Simulation summary

formula	system	functional	remark	result
CN* -> C* + N* on Al-terminated Ni2Al3(10-11)	-	r2SCAN+rVV10//rev-vdW-DF2	not checked against measurements	ΔE_rxn (species adsorbed separately) -2.26 eV
AlInS3 quintuple layer of α-In2Se3 type (S-In-S-Al-S from the top)	the polar form is the one with its fourfold metal below, in a form with sixfold metals and the middle anion centred (AbCaB), on its own relaxed lattice	DFT (PBEsol)	not checked against measurements	energy relative to the polar phase 73.81 meV per 5-atom cell